DFT results

oxygen vacancy near the interface of (0001)-oriented GaN with Al2SiO5, 5.0 Å from interface 1 into the amorphous Al2SiO5, Ga-polar (0001) GaN/Al2SiO5 interface, site with 2 Al + 1 Si neighbours; HSE06 (remark: one site in one model; this method missed its lab check); A_iso(29Si) of the atom with the highest spin population, q = +1 -880.6 MHz
V_N near the Si3N4/Si(111) interface, layer: amorphous Si3N4, distance from interface 1: 5.4 Å, bonded atoms: 3 Si; HSE06 (remark: one site in one model; this method missed its lab check); A_iso(29Si) of the atom with the highest spin population, q = 0 -710.1 MHz
V_C near the polar-face nitrided SiO2–4H-SiC interface, 6.4 Å into the 4H-SiC from interface 1, the Si face, (0001), of 4H-SiC against nitrided SiO2, at a site bonded to 4 Si; HSE06 (remark: one site in one model; this method missed its lab check); A_iso(29Si) of the atom with the highest spin population, q = +1 -125.9 MHz